First-principles data

formula & symmetry & system & functional & remark & result \\
\hline
CsRbMgSe$_{2}$ & I-4m2 & - & PBEsol & - & volume per atom 36.3 Å³/atom \\
Sb$_{4}$BNAs$_{4}$ & I-4 & - & PBEsol & - & volume per atom 21.6 Å³/atom \\
ZnGaAlS$_{4}$ & I-4 & - & r2SCAN & - & formation energy from the elements -1.07 eV atom⁻¹ \\
Sr2Ca2Bi2S & I4/mmm & -3% uniaxial strain along [001] & r2SCAN & - & strain-induced change in total energy 8.592 meV per atom; uniaxial stress (tension positive) -2.798 GPa \\
Co4NiPtGa6 & I4/mmm & at 10 GPa & r2SCAN & - & N(E) within ~0.4 eV of E$_{F}$ 0.352 states/eV per atom \\
Y2In & P63/mmc & +1.2% uniaxial strain along [1-100] & r2SCAN & without LO-TO splitting & highest-frequency Γ mode without LO–TO splitting 167 1/cm \\
CsRb2YI6 & R3 & - & GW (G0W0 from HSE06) & - & calculated minimum vertical band gap 6.166 eV \\
Hf$_{2}$ZrGa$_{3}$ & Cmmm & +2.25% biaxial strain in the (001) plane, other dimensions held & PBEsol & - & N(E) within ~0.2 eV of E$_{F}$ 0.701 states/eV per atom; strain-induced change in total energy 14.66 meV per atom; average in-plane normal stress (+ tensile, − compressive) 5.557 GPa \\
MgZr$_{2}$Rh & P4mm & - & PET-OMAD-S (machine-learned potential) & - & C$_{44}$ 59.53 GPa; Poisson's ratio (Voigt–Reuss–Hill average) 0.277; longitudinal acoustic velocity (polycrystalline average) 4.733 km s⁻¹; shear sound speed (polycrystalline) 2.627 km s⁻¹; θ$_{D}$ from the mean sound velocity 325.8 K \\
CdZn$_{4}$Se$_{2}$Te$_{3}$ & R3m & +2% uniaxial strain along [1-100] & HSE06 & - & unit cell dimension a 4.330 angstrom; c-axis lattice parameter 52.48 angstrom; D$_{calc}$ 5.421 g/cc; mean NN distance 2.578 angstrom; shortest Te–X distance (X in the first shell) 2.645 angstrom; longest Te bond length in the first coordination shell 2.808 angstrom \\
Eu$_{4}$PtPd & C2/m & - & PBEsol & - & calculated band gap 0.00 eV \\
Mn$_{2}$Fe$_{3}$ & Fmmm & at 12 GPa & AM05 & - & magnetization M 1.54 Bohr magnetons per atom \\
NiCuSb$_{2}$ & P-3m1 & +2% biaxial strain in the (11-20) plane & SCAN+rVV10 & - & N(E) within ~0.2 eV of E$_{F}$ 0.357 states/eV per atom; mean Fermi velocity ⟨v$_{F}$⟩ 7.689 10⁵ m/s; strain-induced change in total energy 6.212 meV per atom; average in-plane normal stress (+ tensile, − compressive) 2.967 GPa \\
Mo$_{2}$PtB$_{2}$ & Immm & - & MACE-MPA-0 (machine-learned potential) & - & bulk elastic modulus 376 GPa \\
Rh$_{3}$NiGa$_{2}$ & P2/m & on the lattice of Rh3PtGa2 & HSE06 & - & magnetization M 0.28 Bohr magnetons per atom \\
PtNiCu2 & I-4m2 & - & EAM (force field) & - & volume per atom 11.7 Å³/atom \\